r2SCAN+rVV10 predicts that the reaction H* + H* → H2(g) (recombinative desorption) at the two atoms of one dimer (Si-H and Si-H) on Si(001)-2x1:H containing one surface Ga atom, placed at the closest like site that is not a bonded neighbour of the reaction site (no H on Ga, 2.36 nm² cell) has a transition-state interatomic distance of the H–H bond made in the reaction of 0.96 angstrom, a transition-state interatomic distance of the Si–H bond broken in the reaction, smaller of two values of 1.69 angstrom, a transition-state interatomic distance of the Si–H bond broken in the reaction, larger of two values of 2.10 angstrom and a lower bound on the imaginary mode frequency at the first-order saddle point of 849 cm-1.
r2SCAN+rVV10 gives the reaction O-SiMe2(NMe2)* + H → O-SiMe(NMe2)(CH2)* + H2 (hydrogen abstraction by a radical; following O-H* + SiMe2(NMe2)2 → O-SiMe2(NMe2)* + HNMe2; the grafted Si is bonded to one O of the surface) on α-cristobalite SiO2(101) with 4.9 single silanols per nm² (1.63 nm² cell) a transition-state interatomic distance of the H–H bond made in the reaction of 0.93 angstrom, a transition-state interatomic distance of the C–H bond broken in the reaction of 1.36 angstrom and a lower bound on the imaginary mode frequency at the first-order saddle point of 1171 cm-1.